H-covered InN(000-1) surface, reaction NH2(g) + H* → NH3(g) (abstraction by a radical) at a surface N atom, 3/4 ML H, 1.30 nm² supercell by transition-state theory on rev-vdW-DF2//r2SCAN+rVV10 (remark: r2SCAN+rVV10 missed its lab check on barriers; the barrier may be largely the molecule's release from another site) -> log10 of the rate of crossing the barrier in s⁻¹ (from the gas at 1 Torr, per free site, 550 °C) 4.9, log10 of the rate of crossing the barrier in s⁻¹ (from the gas at 1 Torr, per free site, 700 °C) 4.8, log10 of the rate constant of crossing the barrier in s⁻¹ (from the adsorbed state, 400 °C) 10.8, log10 of the rate constant of crossing the barrier in s⁻¹ (from the adsorbed state, 550 °C) 11.3, log10 of the rate constant of crossing the barrier in s⁻¹ (from the adsorbed state, 700 °C) 11.6
Ge(111) with a monolayer of H (one on each outermost Ge atom), etch step (*Ge)3GeH + MeOH(g) → (*Ge)3Ge(OCH3) + H2(g) (MeOH replacing H), 1.25 nm² surface cell by transition-state theory on RPBE//r2SCAN+rVV10 (remark: r2SCAN+rVV10 missed its lab check on barriers) -> log10 of the rate of crossing the barrier in s⁻¹ (from the gas at 1 Torr, per free site, 25 °C) -29.3, log10 of the rate of crossing the barrier in s⁻¹ (from the gas at 1 Torr, per free site, 250 °C) -15.9, log10 of the rate of crossing the barrier in s⁻¹ (from the gas at 1 Torr, per free site, 600 °C) -8.6
otherwise adsorbate-free GaN(10-10) surface, reaction NH3(g) + Cl* → NH2* + HCl(g) (exchange with a surface group; the molecule's H atom bonds to the surface group's Cl atom, and the rest of the molecule stays on the surface) at a surface Ga atom, neighbouring N capped by H, 1.32 nm² simulation cell by transition-state theory on r2SCAN+rVV10 (remark: not checked against measurements; a higher saddle may lie on the way; the barrier may be largely the molecule's release from another site; the products lie above the transition state) -> log10 of the rate of crossing the barrier in s⁻¹ (from the gas at 1 Torr, per free site, 700 °C) -2.7, log10 of the rate of crossing the barrier in s⁻¹ (from the gas at 1 Torr, per free site, 900 °C) -1.7, log10 of the rate of crossing the barrier in s⁻¹ (from the gas at 1 Torr, per free site, 1100 °C) -1.0, log10 of the rate constant of crossing the barrier in s⁻¹ (from the adsorbed state, 700 °C) -0.8, log10 of the rate constant of crossing the barrier in s⁻¹ (from the adsorbed state, 900 °C) 1.7, log10 of the rate constant of crossing the barrier in s⁻¹ (from the adsorbed state, 1100 °C) 3.5
α-cristobalite SiO2(101) with 4.9 single silanols per nm², etch step (*CH2)(*O)2SiF + H(g) → (*CH2)(*O)SiHF + *O• (H• breaking the Si-O back bond, from the Si side; CH2 in place of one of the site's O neighbours), 1.63 nm² cell by transition-state theory on HSE06-D3(BJ)//r2SCAN+rVV10 with a ωB97M-V cluster correction (remark: r2SCAN+rVV10 missed its lab check on barriers; a lower path may exist; semilocal DFT tends to lower or remove radicals' barriers; the saddle may be that of another motion) -> log10 of the rate of crossing the barrier in s⁻¹ (from the gas at 1 Torr, per free site, 25 °C) -33.3, log10 of the rate of crossing the barrier in s⁻¹ (from the gas at 1 Torr, per free site, 250 °C) -16.9, log10 of the rate of crossing the barrier in s⁻¹ (from the gas at 1 Torr, per free site, 600 °C) -8.2